Simulation summary

At the ωB97X-D3(BJ) level, the reactant complex (RC) for the ligand-exchange reaction IrCl3 + Si2H6 → IrHCl2 + SiH3SiH2Cl in the gas phase (on the triplet surface) shows an entropy at 298 K and 1 bar relative to the separated reactants of -171.8 J/(mol K), a Ir-Si distance (shorter additional bond between the two reactants) of 2.31 Å, a Ir-Si Mayer bond order (shorter additional bond between the two reactants) of 0.67, a Ir-Si distance (longer additional bond between the two reactants) of 2.62 Å, a Ir-Si Mayer bond order (longer additional bond between the two reactants) of 0.41 and a total Hirshfeld charge on the first reactant's atoms of -0.31 e. At the ωB97X-D3(BJ) (ωB97X-V for some structures) level, the exit-channel complex of the gas-phase WOF4 + Al(CH3)3 → WO(CH3)F3 + Al(CH3)2F ligand exchange (2S+1 = 1) shows an entropy at 298 K and 1 bar relative to the separated reactants of -172.6 J/(mol K). According to ωB97X-D3(BJ), the product complex of the gas-phase ligand exchange Nb(CH3)3Cl2 + AlCl3 → Nb(CH3)2Cl3 + Al(CH3)Cl2 (singlet) has an entropy at 298 K and 1 bar relative to the separated reactants of -161.4 J/(mol K), a Nb-Cl distance (additional bond between the two reactants) of 2.58 Å, a Nb-Cl Mayer bond order (additional bond between the two reactants) of 0.55, a Cl-Al distance (additional bond between the two reactants) of 2.24 Å, a Cl-Al Mayer bond order (additional bond between the two reactants) of 0.68 and a total Hirshfeld charge on the first reactant's atoms of 0.10 e. At the ωB97X-D3(BJ) level, the reactant complex of the gas-phase reaction CoCp(CO) + SiH3OH → CoH(OSiH3)Cp(CO) (triplet; second reactant: a molecular model of a lone silanol, in its smallest model; surface modeled: silica) shows an entropy at 298 K and 1 bar relative to the separated reactants of -148.7 J/(mol K), a total Hirshfeld charge on the first reactant's atoms of -0.13 e and a net spin population on the first reactant's atoms of 1.95.